Compound & System & Method & Remark & Result \\
\hline
stepped Si(001)-(2×1) with rebonded SB steps, H-terminated except at the reaction site & reaction GeH3SiH3(g) → GeH2SiH3* + H* (dissociative adsorption) at two neighbouring rebonded atoms at a step's foot (bare Si and bare Si), 4.73 nm² surface cell & rev-vdW-DF2//r²SCAN+rVV10 & r2SCAN+rVV10 missed its lab check on barriers & activation barrier (from the adsorbed state) 0.02 eV; transition-state energy (relative to the separated reactants) -0.65 eV; reverse barrier 2.06 eV; overall barrier (largest rise from any state to a later one) 0.02 eV \\
hydroxylated (0001) surface of α-quartz SiO2 with 9.7 geminal Si-OH groups per nm² & etch step (*O)SiF3 + NH3(g) → *OH + SiF3(NH2)(g) (NH3 breaking the last Si-O back bond; once the site has reacted with 1 HF), 1.44 nm² surface cell & HSE06-D3(BJ)//r²SCAN+rVV10 with a ωB97M-V cluster correction & r2SCAN+rVV10 missed its lab check on barriers; a higher saddle may lie on the way & activation barrier (from the adsorbed state) 1.40 eV; transition-state energy (relative to the separated reactants) 0.64 eV; reverse barrier (from an intermediate) 0.63 eV \\